Ge2CO2 (I-4m2), -1% biaxial strain in the (001) plane by PBE+D3(BJ) -> strain normal to the (001) plane 1.479 %